DFT results

Rb4LaNp3S8 (R-3m); r²SCAN+rVV10; first-neighbor distance r(Np–S) 2.84 Å; first-neighbor distance r(La–S) 2.89 Å; first-neighbor distance r(Rb–S) 3.31 Å
Sc5Zr4N10 (C2/m); DFT (r2SCAN); 3d-projected electron count per Sc site in the occupied bands 1.4; band center ε_3d − E_F of occupied Sc states -3.63 eV; 4d-projected electron count per Zr site in the occupied bands 2.1; band center ε_4d − E_F of occupied Zr states -4.09 eV; 2p-projected electron count per N site in the occupied bands 4.2; band center ε_2p − E_F of occupied N states -3.69 eV
rhombohedral CsSr2IO6 (R3); r²SCAN shifted to the HSE06 gap; photon energy at which the direct absorption coefficient reaches 1 μm⁻¹ 4.88 eV; calculated absorption onset energy minus bandgap 0.59 eV; photon energy at which the direct absorption coefficient reaches 10 μm⁻¹ 5.62 eV; coefficient of direct absorption for 589 nm light 0.00 per μm; ideal solar cell efficiency for a 0.5 μm thick absorber with direct absorption only 0.0 %
hexagonal NbIrGa (P-6m2); DFT (r2SCAN); R(450 nm) 58 %; R(550 nm) 55 %; R(633 nm) 50 %; R(650 nm) 49 %
hexagonal Ca2ZrIr3 (P6_3/mmc), 193Ir Mössbauer resonance; DFT (r2SCAN); Ir isomer shift relative to Ir metal 1.37 mm/s
MgAg2ZnAl (P3m1); DFT (r2SCAN); Ag 4d contribution to N(E_F) in states per eV per Ag atom 0.036; Zn 3d contribution to N(E_F) in states per eV per Zn atom 0.006; Al 3p contribution to N(E_F) in states per eV per Al atom 0.53
hexagonal CsV3O6(SeO3)2 (P6_3); DFT (r2SCAN); mean Bader charge on cesium atoms 0.93 e; mean Bader charge on vanadium atoms 2.32 e; mean Bader charge on selenium atoms 2.15 e; mean Bader charge on oxygen atoms -1.01 e
hexagonal HfTiAsP (P-6m2); DFT (r2SCAN); principal EFG component V_zz at the Hf site -6.37 ×10²¹ V/m²; Hf quadrupolar asymmetry parameter η_Q 0.00; absolute value of the nuclear quadrupole coupling constant of hafnium 519 MHz; Hf NQR frequency ν_NQR (highest line) 111 MHz; principal EFG component V_zz at the Ti site -1.78 ×10²¹ V/m²; Ti quadrupolar asymmetry parameter η_Q 0.00
monoclinic Cs2GaAlSe4 (C2); r²SCAN+rVV10; mean Bader charge on cesium atoms 0.82 e; mean Bader charge on gallium atoms 1.06 e; mean Bader charge on aluminum atoms 2.23 e; mean Bader charge on selenium atoms -1.23 e
rhombohedral Tl3Tm3PaS8 (R-3m); r²SCAN+rVV10; first-neighbor distance r(Tm–S) 2.70 Å; first-neighbor distance r(Pa–S) 2.73 Å; first-neighbor distance r(Tl–S) 3.22 Å
tetragonal BaRu4Sn6 (I-42m); DFT (r2SCAN); R(450 nm) 52 %; R(550 nm) 47 %; R(633 nm) 46 %; R(650 nm) 45 %
rhombohedral Mg3SnBr8 (R-3m); DFT (r2SCAN); r²SCAN energy gap without spin-orbit interaction 3.06 eV
triclinic CrNb3Se6 (P1); DFT (r2SCAN); C45 1.7 GPa; C46 0.8 GPa; C56 -4.0 GPa
orthorhombic Tl2HgCl4 (Pbam); r²SCAN+rVV10; heat of formation -1.06 eV per atom
orthorhombic K2SnCl4·H2O (Pnma); DFT (r2SCAN); CBM effective mass 1.30 m0
Sc2HfPt3 (Immm); DFT (r2SCAN); D(E_F) with spin-orbit interaction 0.40 per eV per atom; atomization energy per atom with SOC 6.18 eV per atom